## ferroelectric LiNbO3 [R3c], Y on Li's site
r2SCAN meta-GGA results
r_min(Y–O), charge state q = +2: 2.16 angstrom
off-center distance of the Y dopant, charge state +2: 0.33 angstrom

## Pb₂ZrTiO₆ [R3m, no. 160], yttrium substituting for lead (Y_Pb), site 3a, first coordination shell 9 × O, average site–O distance 2.77 Å
r2SCAN meta-GGA results
remark: this charge state isn't settled
r_min(Y–O), charge state q = 0: 2.32 angstrom
off-center distance of the Y dopant, charge state 0: 0.11 angstrom

## ZnInGaO₄ [R3m, no. 160], yttrium substituting for zinc (Y_Zn)
HSE06 hybrid DFT results
r_min(Y–O), charge state q = +1: 2.12 angstrom
off-center distance of the Y dopant, charge state +1: 0.02 angstrom